Calculated properties

triclinic C6H8Ag2N4O6S (P-1) by DFT-HSE06 -> calculated minimum direct energy gap 2.74 eV, calculated E_g (with SOC) 2.60 eV
orthorhombic Al3Ti12Ge (Pmmm) by DFT-r2SCAN -> mean Ti Bader volume 14.3 Å^3, mean Al Bader volume 23.1 Å^3, mean Ge Bader volume 24.5 Å^3
monoclinic NaLiMnCO7P (P21) by r2SCAN+U shifted to the HSE06 gap -> absorption threshold for vertical transitions at α = 1 μm⁻¹ 2.90 eV, calculated onset–gap separation (E_onset − E_gap) 0.18 eV, absorption threshold for vertical transitions at α = 10 μm⁻¹ 3.31 eV, α_direct at λ = 589 nm 0.00 per μm, theoretical maximum power conversion efficiency of a 0.5 μm thick solar cell from direct absorption 5.1 %
orthorhombic Al2Au2Cu (Pmmn) by DFT-r2SCAN -> orbital-resolved DOS at E_F for Cu 3d (eV⁻¹ per Cu atom) 0.13, orbital-resolved DOS at E_F for Au 5d (eV⁻¹ per Au atom) 0.081, orbital-resolved DOS at E_F for Al 3p (eV⁻¹ per Al atom) 0.38